Computed values

Within PBEsol, the band of the O-H stretch of OH bonded to Hf (the 2nd highest in wavenumber of 3 such; one mode per cell) at the reacting site before the step Hf-O-H* + Hf(NMe2)4 → Hf-O-Hf(NMe2)3* + HNMe2 (earlier: HfCl4 binds at O-H and loses Cl as HCl, then H2O replaces the grafted group's Cl with OH, releasing HCl (three times)) on α-cristobalite SiO2(101) with 4.9 single silanols per nm² (1.6 nm² cell) (remark: not checked against measurements) is found to have a surface-normal component of the infrared intensity per cell of 1.2 km/mol.